DFT results

CaPt2P4 (space group I4/mmm) by r2SCAN meta-GGA => theoretical density 6.996 g/cm³, average nearest-neighbour interatomic distance 2.364 angstrom, a 6.915 angstrom, unit-cell parameter c 5.502 angstrom, avg. NN distance at the Pt site (4 neighbors) 2.366 angstrom
LiC2HO2 (space group No. 2), under uniaxial strain of +3% in the [100] direction by r2SCAN meta-GGA (remark: without LO-TO splitting) => highest-frequency Γ mode without LO–TO splitting 3179 1/cm
Nb2TiSnS8 (space group P-1) by optB86b-vdW (remark: doubtful: it includes the strain energy of another functional's geometry) => enthalpy of formation -1.04 eV per atom
D019 InTi3 (space group No. 194) by HSE12s => electronic density of states near the Fermi level (within about 0.2 eV) 0.555 states/eV per atom
BaC6Fe2Sr (space group No. 225) by HSE06 hybrid DFT (remark: doubtful) => enthalpy of formation 1.73 eV per atom
NiO2 (space group No. 186), biaxial ε∥ = -1.5%, (0001) plane by HSE06+D3 => minimum optical phonon frequency ω_min at the Γ point (imaginary modes negative) 19.38 1/cm
orthorhombic CuTe, biaxial ε∥ = +3%, (001) plane by HSE06+D3(BJ) (remark: doubtful) => total energy per atom referenced to zero strain 12.93 meV/atom
B2CaRh2 (space group No. 70) by r2SCAN meta-GGA => electronic density of states near the Fermi level (within about 0.2 eV) 0.180 states/eV per atom
Mg7In (space group Fm-3m) by DFT-LDA => calculated band gap Eg 0.00 eV
AsCoS (space group No. 198), at the lattice parameters of RhAsS by rMGGAC => calculated minimum direct energy gap 1.616 eV
GaInIr2 (space group No. 123) by DFT (PBEsol) (remark: doubtful) => average Fermi velocity 7.885 10⁵ m/s
HgNa2S3SiTe (space group No. 8), at the lattice parameters of Ag2HgSiS3Te by DFT (PBEsol) (remark: without LO-TO splitting) => highest-frequency Γ mode without LO–TO splitting 547 1/cm
HfMo2Ti2 (space group No. 166) by r2SCAN meta-GGA => theoretical density 8.980 g/cm³, average nearest-neighbour interatomic distance 2.669 angstrom, a 4.573 angstrom, unit-cell parameter c 14.28 angstrom, avg. NN distance at the Hf site (14 neighbors) 3.013 angstrom
Sc2PC (space group R-3m), on the lattice of Sc2PO by r2SCAN meta-GGA => average nearest-neighbour interatomic distance 2.393 angstrom, avg. NN distance at the C site (6 neighbors) 2.333 angstrom
BaCuP3Si2 (space group No. 11) by MACE-MPA-0 (machine-learned potential) => volume per atom 21.9 Å3/atom
MgCd2Se3 (space group Cc) by PET-OMat-S (machine-learned potential) => volume per atom 28.9 Å3/atom